Computed values

compound & system & functional & remark & NQCC C_Q for ¹⁷O [MHz] & electric field gradient asymmetry parameter \\
\hline
amorphous InGaZnO$_4$ generated with a cooling rate of 3 K/ps & O atom (of a hydroxyl; neighbours In at 2.12 Å (which has 6 O), In at 2.14 Å (6 O); H at 0.980 Å; 0.98 Å from the defect) at interstitial H (charge +1; as a hydroxyl; nearest metals Ga at 2.5 Å, Ga at 2.5 Å, In at 2.7 Å, In at 2.7 Å and In at 3.0 Å) & HSE06 on r²SCAN geometries & such values missed their lab check; a learned potential made the glass & -5.91 & 0.89 \\